According to hybrid DFT (HSE06), the H–Ta complex (H_i–Ta_Hf) in polar orthorhombic hafnium oxide (space group Pca21) (charge -3, spin 1/2, about C1 symmetry, nucleus: O with 3 Hf at 2.04 to 2.61 Å and 1 Ta at 2.11 Å, 2.11 Å from the atom with the most spin) (remark: the electron may be partly the host's own; the sign means little, as η is near 1) has an electric quadrupole interaction constant eQV_zz/h of O-17 of 1.70 MHz and an asymmetry parameter of the electric-field-gradient (EFG) tensor of 0.94.
According to r2SCAN on HSE06 geometries, the Zn–Ca complex (ZnAl–CaAl) in corundum (alumina) (charge -1, spin 1/2, about C1 symmetry, nucleus: O with 2 Al at 1.84 to 1.90 Å, 1 Zn at 2.04 Å and 1 Ca at 2.12 Å, 2.2 Å from the atom with the most spin) has an electric quadrupole interaction constant eQV_zz/h of O-17 of -6.41 MHz and a N↑ − N↓ in the atom's Voronoi cell of 0.397 electrons.